DFT results

HSE06 run on Sc2GeSe4 (R3m, No. 160), neutral Ge-on-Se antisite defect (Ge_{Se}) (site 2 of 4), 28 atoms/cell finished: calculated width of the largest electronic gap close to E_F = 0.226 eV, calculated ε(lowest unoccupied) − ε(highest occupied) = 0.000 eV
HSE06 run on WO3 (Pbcm), Nb substituting for W, 1 in 8 (remark: doubtful: the cell isn't fully relaxed) finished: calculated width of the largest electronic gap close to E_F = 2.847 eV, calculated ε(lowest unoccupied) − ε(highest occupied) = 0.000 eV [lab value: undoped WO3 (P21/c): band gap 2.8 eV (approximate)]
DD-RSH-CAM run on LaBrI2 (P21/m, No. 11), neutral missing I atom (V_{I}) (site 2 of 2), 32 atoms/cell finished: calculated width of the largest electronic gap close to E_F = 2.759 eV, calculated ε(lowest unoccupied) − ε(highest occupied) = 1.196 eV, total spin magnetic moment of the cell = 1 Bohr magnetons, max. atomic spin moment m_s = 0.180 Bohr magnetons
HSE06 run on KBaHgSb (F-43m, No. 216), neutral missing Ba atom (V_{Ba}), 32 atoms/cell finished: calculated width of the largest electronic gap close to E_F = 0.364 eV
HISS run on SiC2N4 (Pn-3m, No. 224), Mo replacing Si (Mo_{Si}), on 1 of 8 sublattice sites (remark: doubtful) finished: calculated width of the largest electronic gap close to E_F = 3.058 eV
r2SCAN50 run on Sr2Cu2ZrSe5 (C2/m, No. 12), neutral Se self-interstitial (Se_{i}), 30 atoms/cell finished: calculated width of the largest electronic gap close to E_F = 3.418 eV, calculated ε(lowest unoccupied) − ε(highest occupied) = 3.418 eV
HSE06 run on In6GaAs6Sb (Cm, No. 8), Si replacing As (Si_{As}) (site 2 of 6), on 1 of 18 sublattice sites finished: calculated width of the largest electronic gap close to E_F = 0.212 eV, calculated ε(lowest unoccupied) − ε(highest occupied) = 0.000 eV
DSH run on NbOBr3 (P-421m, No. 113), neutral missing Br atom (V_{Br}) (1-fold site), 40 atoms/cell (remark: doubtful) finished: calculated width of the largest electronic gap close to E_F = 2.062 eV